Computed values

compound & symmetry & case & functional & result \\
\hline
K5NCl2 & R-3m & - & GGA-PBEsol & average DOS within approximately ±0.2 eV of the Fermi level 0.478 states/eV per atom; Voigt–Reuss–Hill shear modulus 7.33 GPa; VRH-averaged elastic modulus E 18.91 GPa; elastic tensor component C$_{11}$ 26.12 GPa; elastic tensor component C$_{12}$ 12.89 GPa; elastic tensor component C$_{13}$ 10.86 GPa \\
WTaS$_{3}$Se & P3m1, No. 156 & - & HSE06+D3(BJ) & average DOS within approximately ±0.2 eV of the Fermi level 0.335 states/eV per atom \\
CuRu$_{2}$Hf$_{3}$ & P4/mmm, No. 123 & - & SG4 & average DOS within approximately ±0.2 eV of the Fermi level 0.512 states/eV per atom \\
Zn$_{2}$Mg$_{2}$Sr$_{2}$Si$_{3}$Ge & C2, No. 5 & constrained to the Sr$_{2}$Mg$_{2}$Au$_{2}$Si$_{3}$Ge lattice & HSE03 & average DOS within approximately ±0.2 eV of the Fermi level 0.209 states/eV per atom \\
CuPtSr$_{2}$ & R3m, No. 160 & - & PBEsol+SOC & average DOS within approximately ±0.2 eV of the Fermi level 0.702 states/eV per atom \\
MgV4InN2 & P-6m2 & - & GGA-PBEsol & average DOS within approximately ±0.2 eV of the Fermi level 0.737 states/eV per atom; Voigt–Reuss–Hill shear modulus 97.62 GPa; VRH-averaged elastic modulus E 239.3 GPa; elastic tensor component C$_{11}$ 287.4 GPa; elastic tensor component C$_{12}$ 64.70 GPa; elastic tensor component C$_{13}$ 85.73 GPa \\
Co$_{3}$Fe$_{2}$Mn & P2/m, No. 10 & - & rVV10+SOC & average DOS within approximately ±0.2 eV of the Fermi level 1.445 states/eV per atom; largest local spin magnetic moment μ$_{spin}$ 1.582 Bohr magnetons; maximum magnitude of the site-projected orbital moment 0.039 Bohr magnetons \\
Fe$_{2}$Pb$_{2}$OS$_{2}$F$_{2}$ & I4/mmm, No. 139 & at p = 6 GPa & MS0 & average DOS within approximately ±0.2 eV of the Fermi level 0.241 states/eV per atom; spin polarization around the Fermi energy 57.06 %; largest local spin magnetic moment μ$_{spin}$ 3.426 Bohr magnetons \\
Sn$_{2}$SiGe$_{2}$ & Cm, No. 8 & - & BLYP & average DOS within approximately ±0.2 eV of the Fermi level 0.053 states/eV per atom \\
Al$_{4}$Ni$_{5}$Hf & P4/mmm, No. 123 & - & HISS+SOC & average DOS within approximately ±0.2 eV of the Fermi level 0.371 states/eV per atom \\
Ti3Mo3Si4 & Amm2 & - & AM05 & average DOS within approximately ±0.2 eV of the Fermi level 0.735 states/eV per atom \\
CuRuZr$_{4}$ & Cmmm, No. 65 & biaxially strained by -0.5% in the (100) plane & r²SCAN & average DOS within approximately ±0.2 eV of the Fermi level 0.589 states/eV per atom; E$_{strained}$ − E$_{unstrained}$ 0.625 meV/atom; mean in-plane stress σ$_{∥}$ (positive = tensile) -0.973 GPa \\